First-principles data

Calculations on the Mg-Zr-Ru compound MgZrRu4 in F-43m (on the lattice of MgZrFe4) with PBEsol+SOC yield a density of states N(E) averaged over approximately E_F ± 0.2 eV of 0.953 states/eV per atom.
With DFT (PBEsol), we obtain for Au3Ni in P63/mmc a density of states N(E) averaged over approximately E_F ± 0.2 eV of 0.602 states/eV per atom.
With hybrid DFT (HSE06), we obtain for the Mg-Sc-Ta compound MgScTa in P3m1 a density of states N(E) averaged over approximately E_F ± 0.2 eV of 0.356 states/eV per atom, an average Fermi velocity of 4.373 10⁵ m/s, a G_VRH of 43.31 GPa, a Hill-averaged Young's modulus of 111.2 GPa, a stiffness matrix element C11 of 175.4 GPa and a stiffness matrix element C12 of 71.35 GPa.
With DFT (PBEsol), we obtain for Sc2B3C in Imm2 a density of states N(E) averaged over approximately E_F ± 0.2 eV of 0.219 states/eV per atom, a G_VRH of 223.3 GPa, a Hill-averaged Young's modulus of 500.5 GPa, a polycrystalline Poisson's ratio ν (Hill average) of 0.121, a longitudinal wave speed c_L in a polycrystal of 11.34 km/s and a transverse acoustic velocity v_T in polycrystalline form of 7.450 km/s.
With hybrid DFT (HSE06), we obtain for Y2HfNiCu2Al3 in Amm2 a density of states N(E) averaged over approximately E_F ± 0.2 eV of 0.548 states/eV per atom.
Calculations on the Sr-Zn compound Sr3Zn in P4/mmm with vdW-DF2 yield a density of states N(E) averaged over approximately E_F ± 0.2 eV of 0.768 states/eV per atom, an average Fermi velocity of 3.763 10⁵ m/s, a direction-averaged Drude plasma frequency of 3.152 eV, an in-plane Drude plasma frequency of 3.097 eV, an intraband plasma energy for polarisation parallel to the c axis of 3.259 eV and a ρ × λ (directional average) of 26.53 10⁻¹⁶ Ω m².
With DFT (PBEsol), we obtain for W-phase MgYZn2 a density of states N(E) averaged over approximately E_F ± 0.2 eV of 0.351 states/eV per atom, an average Fermi velocity of 7.682 10⁵ m/s, a direction-averaged Drude plasma frequency of 5.530 eV and a ρ × λ (directional average) of 13.05 10⁻¹⁶ Ω m².
With r2SCAN+SOC, we obtain for Nb3W2Mo in P2/m (+2.25% uniaxial strain along [001], other dimensions held) a density of states N(E) averaged over approximately E_F ± 0.2 eV of 0.665 states/eV per atom.
Calculations on the Zr-Cu compound ZrCu3 in P6_3/mmc with optB86b-vdW yield a density of states N(E) averaged over approximately E_F ± 0.2 eV of 0.767 states/eV per atom.
With DFT (PBEsol), we obtain for the hafnium scandium nitride Hf2ScN in P6_3/mmc (+2.4% uniaxial strain along [11-20]) a density of states N(E) averaged over approximately E_F ± 0.2 eV of 1.018 states/eV per atom, a total energy per atom referenced to zero strain of 6.405 meV atom⁻¹ and a uniaxial stress σ (positive in tension) of 5.012 GPa.
Calculations on ordered Ta0.5Nb0.5Mn in P4/mmm with DFT (PBEsol) yield a density of states N(E) averaged over approximately E_F ± 0.2 eV of 0.305 states/eV per atom, an average Fermi velocity of 4.623 10⁵ m/s, a G_VRH of 107.5 GPa, a Hill-averaged Young's modulus of 281.9 GPa, a stiffness matrix element C11 of 483.0 GPa and a stiffness matrix element C12 of 131.7 GPa.
With HSE06+D3(BJ), we obtain for 3R-NbS2 (+1.5% shear strain between [11-20] and [0001]) a density of states N(E) averaged over approximately E_F ± 0.2 eV of 0.698 states/eV per atom, an average Fermi velocity of 3.002 10⁵ m/s, a total energy per atom referenced to zero strain of 0.222 meV atom⁻¹ and a τ_shear of 0.264 GPa.
Calculations on the Ca-Sc-Ta-Ir compound CaScTaIr2 in I-4m2 with OFR2 yield a density of states N(E) averaged over approximately E_F ± 0.2 eV of 0.709 states/eV per atom.
Calculations on TiWInC in P-6m2 with DFT (PBEsol) yield a density of states N(E) averaged over approximately E_F ± 0.2 eV of 0.482 states/eV per atom, a G_VRH of 106.7 GPa, a Hill-averaged Young's modulus of 266.3 GPa, a stiffness matrix element C11 of 322.8 GPa, a stiffness matrix element C12 of 94.78 GPa and a stiffness matrix element C13 of 111.5 GPa.
With r2SCAN+SOC, we obtain for PtPdPb in C2/m a density of states N(E) averaged over approximately E_F ± 0.2 eV of 0.363 states/eV per atom.
Calculations on ordered Mo0.5W0.5Ge2 in Cmmm with optB86b-vdW yield a density of states N(E) averaged over approximately E_F ± 0.2 eV of 0.280 states/eV per atom.